First-principles data

transition-state theory on r²SCAN+rVV10 gives MoO2Cl2 adsorbed on a full inhibitor layer of aniline (bound by aniline → C6H6N* + H*; 1.4 per nm²) on dried amorphous SiO2 surface exposing strained Si sites (free OH density 1.4 nm⁻²) (1.45 nm² supercell) (remark: not checked against measurements; one patch of a glass that a learned potential made; the slab has a lower form; with estimated vibrations) an Arrhenius parameter Ea of molecular desorption at 400 °C of 0.71 eV, a log10 of the desorption prefactor of the molecularly adsorbed species in s⁻¹ at 400 °C of 18.3, a log10 of the molecular desorption rate constant in s⁻¹ at 250 °C of 11.4 and a log10 of the molecular desorption rate constant in s⁻¹ at 400 °C of 13.0.
transition-state theory on optB88-vdW//r²SCAN+rVV10 gives tricarbonyl(trimethylenemethane)ruthenium adsorbed on a full inhibitor layer of benzotriazole (bound by benzotriazole + NH2* → C6H4N3* + NH3; 3.4 per nm²) on amorphous Si3N4 with 4.3 NH2 and 4.3 NH per nm² (1.16 nm² cell) (remark: not checked against measurements; one patch of a glass that a learned potential made; the slab has a lower form; with estimated vibrations) an Arrhenius parameter Ea of molecular desorption at 250 °C of 0.67 eV, a log10 of the molecular desorption rate constant in s⁻¹ at 150 °C of 9.5, a log10 of the molecular desorption rate constant in s⁻¹ at 250 °C of 11.1 and a log10 of the molecular desorption rate constant in s⁻¹ at 350 °C of 12.1.
transition-state theory on r²SCAN+rVV10 gives ethanol adsorbed on OH-terminated amorphous HfO2 (6.7 OH nm⁻²) (1.19 nm² supercell) (remark: not checked against measurements; one patch of a glass that a learned potential made) an Arrhenius parameter Ea of molecular desorption at 250 °C of 1.10 eV, a log10 of the desorption prefactor of the molecularly adsorbed species in s⁻¹ at 250 °C of 17.5, a log10 of the molecular desorption rate constant in s⁻¹ at 150 °C of 4.4, a log10 of the molecular desorption rate constant in s⁻¹ at 250 °C of 7.0, a log10 of the molecular desorption rate constant in s⁻¹ at 350 °C of 8.6 and a log10 of the molecular desorption rate constant in s⁻¹ at 450 °C of 9.8.
transition-state theory on r²SCAN+rVV10 gives RuO4 adsorbed on a full inhibitor layer of pyridine (bound by pyridine → pyridine*; 2.5 per nm²) on bare Ru(0001) slab (1.57 nm² supercell) (remark: not checked against measurements; with estimated vibrations) an Arrhenius parameter Ea of molecular desorption at 250 °C of 2.97 eV, a log10 of the desorption prefactor of the molecularly adsorbed species in s⁻¹ at 250 °C of 17.7, a log10 of the molecular desorption rate constant in s⁻¹ at 150 °C of -17.6, a log10 of the molecular desorption rate constant in s⁻¹ at 250 °C of -10.8 and a log10 of the molecular desorption rate constant in s⁻¹ at 350 °C of -6.3.
transition-state theory on rev-vdW-DF2//r²SCAN+rVV10 predicts that (benzene)(1,3-cyclohexadiene)ruthenium adsorbed on amorphous Ta2O5 with 4.7 OH per nm² (1.27 nm² cell) (remark: not checked against measurements; one patch of a glass that a learned potential made; the slab has a lower form) has an Arrhenius parameter Ea of molecular desorption at 250 °C of 0.94 eV, a log10 of the molecular desorption rate constant in s⁻¹ at 150 °C of 6.9, a log10 of the molecular desorption rate constant in s⁻¹ at 250 °C of 9.0, a log10 of the molecular desorption rate constant in s⁻¹ at 350 °C of 10.5 and a log10 of the molecular desorption rate constant in s⁻¹ at 450 °C of 11.5.
transition-state theory on r²SCAN+rVV10 predicts that 1-hexene adsorbed on OH-terminated amorphous Al2O3 (7.2 OH nm⁻²) (1.11 nm² supercell) (remark: not checked against measurements; one patch of a glass that a learned potential made; the slab has a lower form) has an Arrhenius parameter Ea of molecular desorption at 250 °C of 0.63 eV, a log10 of the desorption prefactor of the molecularly adsorbed species in s⁻¹ at 250 °C of 16.8, a log10 of the molecular desorption rate constant in s⁻¹ at 150 °C of 9.3, a log10 of the molecular desorption rate constant in s⁻¹ at 250 °C of 10.8, a log10 of the molecular desorption rate constant in s⁻¹ at 350 °C of 11.7 and a log10 of the molecular desorption rate constant in s⁻¹ at 450 °C of 12.4.
transition-state theory on r²SCAN+rVV10 gives MoOF4 adsorbed on a full inhibitor layer of acetylacetone (enol) (bound by Hacac → C5H7O2* + ½ H2; 3.3 per nm²) on bare Mo(110) (1.54 nm² cell) (remark: not checked against measurements; each molecule is taken to wait as the bound ion; the adsorbed precursor is ionized, so this holds only at about one per cell; with estimated vibrations) an Arrhenius parameter Ea of molecular desorption at 400 °C of 1.22 eV, a log10 of the desorption prefactor of the molecularly adsorbed species in s⁻¹ at 400 °C of 15.9, a log10 of the molecular desorption rate constant in s⁻¹ at 250 °C of 4.2, a log10 of the molecular desorption rate constant in s⁻¹ at 400 °C of 6.8 and a log10 of the molecular desorption rate constant in s⁻¹ at 550 °C of 8.4.
transition-state theory on rev-vdW-DF2//r²SCAN+rVV10 predicts that benzotriazole adsorbed on pristine TiN(100) (1.16 nm² supercell) (remark: not checked against measurements) has an Arrhenius parameter Ea of molecular desorption at 250 °C of 1.25 eV, a log10 of the molecular desorption rate constant in s⁻¹ at 150 °C of 3.3, a log10 of the molecular desorption rate constant in s⁻¹ at 250 °C of 6.2, a log10 of the molecular desorption rate constant in s⁻¹ at 350 °C of 8.1 and a log10 of the molecular desorption rate constant in s⁻¹ at 450 °C of 9.4.
transition-state theory on optB88-vdW//r²SCAN+rVV10 predicts that tetrakis(dimethylamido)hafnium adsorbed on a full inhibitor layer of bis(dimethylamino)dimethylsilane (bound by SiMe2(NMe2)2 → SiC4H12N* + C2H6N*; 1.3 per nm²) on bare W(110) (1.48 nm² cell) (remark: not checked against measurements; with estimated vibrations) has an Arrhenius parameter Ea of molecular desorption at 250 °C of 0.81 eV, a log10 of the molecular desorption rate constant in s⁻¹ at 150 °C of 9.4, a log10 of the molecular desorption rate constant in s⁻¹ at 250 °C of 11.3 and a log10 of the molecular desorption rate constant in s⁻¹ at 350 °C of 12.5.
transition-state theory on HSE06-D3(BJ)//r²SCAN+rVV10 predicts that bis(acetylacetonato)dioxomolybdenum adsorbed on OH-terminated amorphous TiO2 (4.1 OH nm⁻²) (1.46 nm² supercell) (remark: not checked against measurements; a lower, reacted state exists; one patch of a glass that a learned potential made) has an Arrhenius parameter Ea of molecular desorption at 250 °C of 1.84 eV, a log10 of the molecular desorption rate constant in s⁻¹ at 150 °C of -1.3, a log10 of the molecular desorption rate constant in s⁻¹ at 250 °C of 2.9, a log10 of the molecular desorption rate constant in s⁻¹ at 350 °C of 5.7 and a log10 of the molecular desorption rate constant in s⁻¹ at 450 °C of 7.7.
transition-state theory on optB88-vdW//r²SCAN+rVV10 predicts that RuO4 adsorbed on a full inhibitor layer of butanoic acid (bound by nPrCOOH → C4H7O2* + ½ H2; 6.1 per nm²), less one molecule per cell, on bare Cu(111) slab (1.48 nm² supercell) (remark: not checked against measurements; it binds more strongly between the inhibitors; the adsorbed precursor is ionized, so this holds only at about one per cell; with estimated vibrations) has an Arrhenius parameter Ea of molecular desorption at 250 °C of 0.74 eV, a log10 of the molecular desorption rate constant in s⁻¹ at 150 °C of 6.6, a log10 of the molecular desorption rate constant in s⁻¹ at 250 °C of 8.3 and a log10 of the molecular desorption rate constant in s⁻¹ at 350 °C of 9.4.
transition-state theory on optB88-vdW//r²SCAN+rVV10 gives MoCl5 adsorbed on a full inhibitor layer of butylphosphonic acid (bound by BuPO3H2 + OH* → PC4H10O3* + H2O; 1.4 per nm²) on a-WO3 with 4.1 OH/nm² (W native oxide model) (1.46 nm² supercell) (remark: not checked against measurements; one patch of a glass that a learned potential made; with estimated vibrations) an Arrhenius parameter Ea of molecular desorption at 400 °C of 0.88 eV, a log10 of the molecular desorption rate constant in s⁻¹ at 250 °C of 8.8, a log10 of the molecular desorption rate constant in s⁻¹ at 400 °C of 10.7 and a log10 of the molecular desorption rate constant in s⁻¹ at 550 °C of 11.9.